Calculated properties

FePt6Ni (space group P4/mmm); SCAN+rVV10; density of states within about 0.2 eV of the Fermi level 0.809 states/eV per atom; largest spin moment on one atom 3.497 μB
Fe3 Mn1 (space group Pmma), +4.5% axial strain in the [100] direction; MEAM (force field); volume 12.1 Å³/atom
I1 O6 Sr1 Tl1 (space group P312); LDA; volume 14.9 Å³/atom
Mn1 S2 (space group Fd3̄m); LDA (VWN); magnetic moment 0.95 μB/atom
C₁₀H₁₀Br₄N₂Pt (space group C2/m), shear strain of +3% between the [001] and [010] directions; RS-DDH+SOC; calculated band gap 2.36 eV
SrPdSe (space group I41md); AM05 (remark: doubtful: it includes the strain energy of another functional's geometry); formation energy -1.17 eV/atom
Ga2 Mo1 Ti3 (space group Cmmm); SevenNet-l3i5 (machine-learned potential); formation energy -0.40 eV/atom
Mg1 Ru4 Ti3 (space group R3̄m), -1% equibiaxial strain in (0001); HSE06; calculated band gap 0.00 eV
In1 O1 (space group P4₁2₁2); DD-RSH-CAM; calculated smallest direct gap 4.418 eV; median energy of the optical transitions 7.109 eV
Ca1 Ga1 Ir1 O6 Sr1 (space group Cm); HSE06; magnetic moment 0.20 μB/atom
Hg3 Mg2 S5 (space group I4̄m2); r²SCAN; volume 24.6 Å³/atom
Ga3 Sb1 Se2 Te4 (space group Pm); r2SCAN+D3(BJ); hole mass (harmonic mean over directions) 0.374 m_e; median energy of the optical transitions 2.873 eV